Simulation summary

## CdBeSe2 (Pna21)
AMSET without the carriers' screening of phonons (r²SCAN's bands fitted to HSE06's, with spin-orbit coupling) results
hole mobility at 300 K (AMSET): 33 cm2/V·s
maximum p-type power factor at 300 K from AMSET: 4.2 μW/(cm K²)
p-type Seebeck coefficient S (10¹⁹ cm⁻³, 300 K, AMSET): 258 μV/K
figure of merit zT at 300 K and optimal hole doping, using an assumed value of κl: 0.11
μh (AMSET, 300 K, second-best axis): 28 cm2/V·s
polar optical phonon scattering rate of holes in the pure crystal at 300 K: 72.6 per ps

## Ga2TeSe2 (#109)
AMSET without the carriers' screening of phonons (r²SCAN's bands fitted to HSE06's, with spin-orbit coupling) results
hole mobility at 300 K (AMSET): 45 cm2/V·s
maximum p-type power factor at 300 K from AMSET: 2.6 μW/(cm K²)
p-type Seebeck coefficient S (10¹⁹ cm⁻³, 300 K, AMSET): 226 μV/K
figure of merit zT at 300 K and optimal hole doping, using an assumed value of κl: 0.07
μh (AMSET, 300 K, second-best axis): 56 cm2/V·s
polar optical phonon scattering rate of holes in the pure crystal at 300 K: 59.2 per ps